Crystal & Symmetry & System & Method & Result \\
\hline
ScHfZrN$_{3}$ & I4mm, tetragonal & spin-orbit: if heavy & the Boltzmann equation for a metal (r²SCAN, scaled by Ziman's formula, with PBEsol's spin-orbit correction) & phonon-limited electrical resistivity at 77 K from the Ziman formula 1.11 μΩ·cm \\
LiLuTi$_{2}$O$_{6}$ & Pnma, orthorhombic & - & r²SCAN & signed distance to the hull of all other phases (positive above) 17 meV/atom \\
Zn$_{4}$AlAsS$_{4}$ & R3m, rhombohedral & temperature: 300 & Boltzmann equation in PET-MAD, on a structure that the potential relaxed and DFT didn't & off-diagonal fraction κ$_{OD}$/κ$_{L}$ at room temperature (phonon Boltzmann transport, MLFF) 0.90 %; fractional four-phonon scattering rate Γ$_{4}$/Γ$_{tot}$ of heat-carrying phonons at room temperature from the Boltzmann transport equation (BTE) using an ML interatomic potential 12.3 %; κ-weighted median phonon MFP (MLIP, BTE, 300 K) 293.3 nm; MLIP lattice thermal conductivity in the a direction at room temperature from the phonon BTE 23.57 W/m·K; κ$_{lat}$ along the b axis at room temperature from the phonon Boltzmann equation with a machine-learned potential 23.57 W/m·K; c-axis lattice thermal conductivity at room temperature from the Boltzmann transport equation with a machine-learned potential 21.12 W/m·K \\
Zr$_{2}$Nb & P-3m1, trigonal & - & r²SCAN & formation energy per atom 0.12 eV atom⁻¹ \\